DFT results

According to r2SCAN, the (11-20) face of Ga3Al2PSb4 (space group R3m, #160) (4.2-Å-thick slab) has an E_vac − E_VBM of 5.3 eV. According to HSE06, the (11-20) surface of MgLa2VO6 (space group R-3) (8.3 Å film) has an E_vac − E_VBM of 5.4 eV. According to MVS, a 2D sheet of HfSTe (space group Pm, #6) (layer number N = 1) (remark: doubtful: the cells may differ in a second way, such as a distortion that only some of them made, so their differences needn't come from the stated change) has an E_vac − E_VBM of 5.4 eV. At the PBEsol+D3 level, the (100) face of Ga4AlN3P2 (space group C2, #5) (3.8-Å-thick slab) shows an E_vac − E_VBM of 4.8 eV.